Computed values

| formula | symmetry | functional | result |
|---|---|---|---|
| monoclinic LiGd2MnO6 | P21/c | PBE | ρ_calc 7.05 g/cm³; energy above the convex hull of competing phases 53 meV/atom; atomisation energy per atom 5.74 eV atom⁻¹; total DOS at the Fermi energy 0.49 per eV per atom |
| NaCo4S5 | R-3m | r2SCAN | largest local moment 2.06 μ_B; magnetisation μ0M 0.00 T; Fermi-level spin polarization magnitude 0.0 % |
| orthorhombic TiV2B | Cmcm | PBE | E_f -0.38 eV atom⁻¹ |
| tetragonal Li4MnO4F | I-4 | HSE06 | net magnetic moment μ 0.20 Bohr magnetons per atom |